DFT results

Q: What does mBJ give for Sc₅AlN₆ in R3?
A: The effective mass of electrons is 0.64 m₀.

Q: What does DFT-PBEsol give for K₃TeF in Pm3̄m?
A: The effective mass of electrons is 0.27 m₀.